Simulation summary

amorphous InGaZnO4 quenched at 270 K/ps, O atom (neighbours Ga at 1.85 Å (which has 4 O), Zn at 2.00 Å (4 O), Zn at 2.08 Å (5 O), Zn at 2.28 Å (5 O); H at 2.00 Å; 2.0 Å from the defect) at interstitial H (charge 0; as H on metal; nearest metals Zn at 1.8 Å, Ga at 2.3 Å, Zn at 2.4 Å, Ga at 2.5 Å and Ga at 3.3 Å) by HSE06 on r2SCAN geometries (remark: a learned potential made the glass; the structure isn't a minimum in HSE06; this form is never the stable one in HSE06) -> s-orbital spin population in the atom's PAW sphere 0.009 electrons, l = 1 projected spin population in the atom's PAW augmentation sphere 0.108 electrons